First-principles data

| crystal | space group | case | functional | change in the cell's net magnetic moment due to a single gallium interstitial [μ_B] |
|---|---|---|---|---|
| YZr2N3 | I4/mmm | interstitial Ga | r²SCAN | 0.00 |
| Ba4AlSi3 | Pmm2, orthorhombic | interstitial Ga | r²SCAN | 0.34 |